Calculated properties

| crystal | symmetry | theory | remark | result |
|---|---|---|---|---|
| Mg₂Sn(110) [Fm-3m] on Ag₂SiO₃(010) [P2₁2₁2₁], lattice match 2 | - | r2SCAN+rVV10 | - | interfacial work of separation 2.29 J/m2; shortest distance across the interface 1.90 Å; interfacial dipole -1.17 eV |
| P63/mmc PdTe(10-11) on P21/c As2Se3(010) | - | r2SCAN+rVV10 with HSE06 band edges | this method failed a lab check: a barrier's change between two metals on one substrate | n-type Schottky barrier height 0.931 eV; p-type Schottky barrier height 1.03 eV |
| TiN(100) [Fm-3m]/Ag₂SO₄(001) [Fddd] interface | - | r2SCAN+rVV10 with HSE06 band edges | this method failed a lab check: a barrier's change between two metals on one substrate | n-type Schottky barrier height 0.868 eV; p-type Schottky barrier height 2.29 eV |
| Ta₂O₅(110) [C2/c]/SnO₂(100) [P4₂/mnm], lattice match 3 | - | r2SCAN+rVV10 with HSE06 band edges | - | valence band offset Ev(Ta₂O₅) − Ev(SnO₂) 0.708 eV; conduction band offset Ec(Ta₂O₅) − Ec(SnO₂) 2.54 eV |
| Os(0001) on LaScO3(100) (orthorhombic perovskite structure) | - | r2SCAN+rVV10 | - | interlayer distance at the interface 2.03 Å |
| Al₀.₆₈₇₅Ga₀.₃₁₂₅N–Al₀.₃₁₂₅Ga₀.₆₈₇₅N heterointerface on a (10−10) Al₀.₃₁₂₅Ga₀.₆₈₇₅N substrate | - | HSE06+SOC | - | conduction band offset Ec(Al₀.₃₁₂₅Ga₀.₆₈₇₅N) − Ec(Al₀.₆₈₇₅Ga₀.₃₁₂₅N) -0.413 eV; calculated band gap Eg of Al₀.₆₈₇₅Ga₀.₃₁₂₅N 4.51 eV; calculated band gap Eg of Al₀.₃₁₂₅Ga₀.₆₈₇₅N 3.90 eV |
| HoAuSn(110) [F-43m] on GaP(110) [F-43m] | - | r2SCAN+rVV10 | - | interfacial work of separation 1.38 J/m2; shortest distance across the interface 2.58 Å; interfacial dipole -0.934 eV |
| Sb3Ti on amorphous Al2O3 | - | r²SCAN | a learned potential made the glass; this method failed a lab check: effective work function on HfO₂ | metal gate effective work function 4.56 eV |
| P4/nmm ZrSiSe(001) on I-42m Cu2CdSiTe4(110) | - | r2SCAN+rVV10 with HSE06 band edges | this method failed a lab check: a barrier's change between two metals on one substrate | n-type Schottky barrier height 0.795 eV; p-type Schottky barrier height 0.345 eV |
| TmTl(110) [Pm-3m] on Cu(100) [Fm-3m], lattice match 3 | - | r2SCAN+rVV10 | - | interfacial work of separation 2.56 J/m2; shortest distance across the interface 2.72 Å; interfacial contact potential -0.712 eV |
| Sb(0001) [R-3m] on In₆WO₁₂(11-20) [R-3] | - | r2SCAN+rVV10 | this method failed a lab check: work of separation | interfacial work of separation 0.588 J/m2 |
| Fm-3m Pt(110) on Ia-3 Y2O3(110) | - | r2SCAN+rVV10 with HSE06 band edges | this method failed a lab check: a barrier's change between two metals on one substrate | n-type Schottky barrier height 2.51 eV; p-type Schottky barrier height 3.17 eV |
| Zr₆NiGa₂ | P-62m, hexagonal | r2SCAN+rVV10 | - | r2SCAN+rVV10 work of adhesion Wad with Zn(0001) 2.91 J/m2; adhesion-to-cohesion ratio for contact with zinc (0001) at the r²SCAN-rVV10 level 2.444 |
| Cu₃GeTe₄ (103) | I-42m, tetragonal | r2SCAN+rVV10 | - | work function φ 5.06 eV |
| ZrGeO₄ | I4₁/a, tetragonal | HSE | - | calculated smallest direct gap 5.93 eV |
| Pmc21 InGaN2(100) [wurtzite (11-20)] on P4/nmm LaSF(001) | - | r2SCAN+rVV10 with HSE06 band edges | - | valence band offset Ev(InGaN₂) − Ev(LaSF) 0.396 eV; conduction band offset Ec(InGaN₂) − Ec(LaSF) -0.363 eV |
| Sc₄Al₂O | I4/mmm, tetragonal | r²SCAN | - | B0 85 GPa |
| TaS₂(0001) [P6₃/mmc]/CuCrO₂(11-20) [R-3m] interface | - | r2SCAN+rVV10 with HSE06 band edges | this method failed a lab check: a barrier's change between two metals on one substrate | n-type Schottky barrier height 2.21 eV; p-type Schottky barrier height 1.05 eV |
| ScAl₃(111) [Pm-3m] on Cr₃C(010) [Pnma] | - | r2SCAN+rVV10 | - | interfacial work of separation 4.40 J/m2; shortest distance across the interface 2.45 Å; interfacial contact potential -0.401 eV |
| Ti₃Se₄(10-10) [P6₃/m]/ZrGeTe₄(010) [Cmc2₁] interface | - | r2SCAN+rVV10 with HSE06 band edges | this method failed a lab check: a barrier's change between two metals on one substrate | n-type Schottky barrier height 0.458 eV; p-type Schottky barrier height 0.180 eV |
| Ba₄Ta₂O₉(0001) [P6₃/m] on GdInO₃(11-20) [P6₃cm] | - | r2SCAN+rVV10 | - | interfacial work of separation 0.795 J/m2; shortest distance across the interface 2.15 Å; interfacial dipole -2.31 eV |
| Ag₃AsSe₃(11-20) [R3c]/BaMg₂P₂(10-11) [P-3m1] | - | r2SCAN+rVV10 with HSE06 band edges | - | valence band offset Ev(Ag₃AsSe₃) − Ev(BaMg₂P₂) 0.357 eV; conduction band offset Ec(Ag₃AsSe₃) − Ec(BaMg₂P₂) -0.0529 eV |
| AlF₃(11-20) [R-3c]/La₂SiO₅(100) [P2₁/c] | - | r2SCAN+rVV10 with HSE06 band edges | - | valence band offset Ev(AlF₃) − Ev(La₂SiO₅) -4.82 eV; conduction band offset Ec(AlF₃) − Ec(La₂SiO₅) -0.319 eV |
| Pb(100) [Fm-3m]/SiS₂(010) [Ibam] interface | - | r2SCAN+rVV10 with HSE06 band edges | this method failed a lab check: a barrier's change between two metals on one substrate | n-type Schottky barrier height 0.828 eV; p-type Schottky barrier height 3.05 eV |